{"formula": "delafossite LaCuO2", "sg": "R-3m", "case": "at 600 kelvin", "xc": "r2SCAN meta-GGA", "median free path ℓ of the phonons that carry heat [nm]": 65, "median vg (heat carriers) [km s⁻¹]": 2.9, "median relaxation time τ of the heat carriers [ps]": 19}